We ran HSE12s on HfZr2S2Te4 [Cm, No. 8] and found that its calculated E_gap is 0.00 eV.

We ran HSE06 on the (0001) facet of GdCd3 [P6_3/mmc, No. 194] (slab thickness = 4.9 Å) and found that its calculated E_gap is 0.00 eV.

We ran HSE06 on Be2Cu4SnGeS8 [C2, No. 5] and found that its calculated E_gap is 2.03 eV.

We ran AM05 on the (100) surface of Zn2Sn2GeO8 [C2/m] (15.6 Å film) and found that its calculated E_gap is 1.78 eV.